SrMg5 (P6/mmm) by r²SCAN → bulk modulus B 31 GPa
Rh2Al8Si (C2/m) by r²SCAN → volume per atom 15 Å^3/atom